Calculated properties

TaVIn (No. 74)
functional: MACE-MPA-0 (machine-learned potential)
formation energy per atom: 0.25 eV per atom